When Sr2PbSnO6 (Fm-3m) is calculated with r²SCAN, the atomic volume is 14.3 Å³/atom.